Computed values

TiRuRhZn, (110) film, about 9 Å thick, with Co for the outermost Rh
functional: HISS+SOC
remark: doubtful: the run may have ended in a false, metastable or unconverged electronic or spin state
workfunction: 4.63 eV

(112̄0)-oriented Ag1 Ba1 F6 surface (R3̄m, no. 166), film thickness 3.8 Å
functional: v2-sregTM
workfunction: 7.46 eV

(110)-oriented Bi1 Hf1 Zr1 surface (I4mm, no. 107), film thickness 10.6 Å
functional: DFT (r2SCAN)
workfunction: 3.78 eV

(110)-oriented Ta1 Ti8 surface (I4/mmm, no. 139), film thickness 12.2 Å
functional: r²SCAN+D3(BJ)
workfunction: 4.20 eV

Fe4PdNi5 (Pmmm), (110) surface, 6.1 Å film
functional: hybrid DFT (HSE06)
workfunction: 4.60 eV

(101̄0)-oriented Au1 Ba1 Mg1 surface (P6̄2m, no. 189), film thickness 21.0 Å
functional: hybrid DFT (HSE06)
workfunction: 2.24 eV

Ba1 Cu2 Si2 Sr1, (112̄0) slab, ~8 Å thick, outermost Ba replaced by La
functional: DFT (r2SCAN)
workfunction: 3.44 eV

Au1 In1 Sc1, (112̄0) slab, ~9 Å thick
functional: OFR2
workfunction: 4.29 eV

(112̄0)-oriented Cu1 Ga2 La1 Pt4 surface (R3̄m, no. 166), film thickness 6.4 Å
functional: r²SCAN+SOC
workfunction: 4.41 eV

metallic silver (Ag) (Fm3̄m, no. 225), (311) surface, film thickness 4.9 Å
functional: PBEsol+D3(BJ)
workfunction: 4.36 eV
experimental value: Ag (Fm-3m): work function 4.5 eV (approximate value)

(110)-oriented As1 Rh1 Zr1 surface (F4̄3m, no. 216), film thickness 6.4 Å
functional: DFT (LDA)
workfunction: 4.23 eV

(110)-oriented Pt1 Ta1 surface (P4/nmm, no. 129), film thickness 14.2 Å
functional: HSE12s
workfunction: 4.82 eV